DFT results

compound	symmetry	functional	V/N [Å^3/atom]
HfZr3Se8	P1	SevenNet-l3i5 (machine-learned potential)	23.4